Task: estimate the r2SCAN result for tetragonal Sc2Au2CdCu (I4/mmm) (remark: without LO-TO splitting).
Answer: maximum zone-center phonon frequency (no LO-TO splitting) 259 cm-1

Task: estimate the PBEsol result for rhombohedral AuIrSe2 (R-3m).
Answer: elastic tensor component C13 89.74 GPa, elastic tensor component C33 285.9 GPa, elastic tensor component C44 13.88 GPa, Poisson's ratio (Voigt–Reuss–Hill average) 0.377, vL (polycrystal) 3.761 km/s and polycrystalline transverse sound velocity 1.670 km/s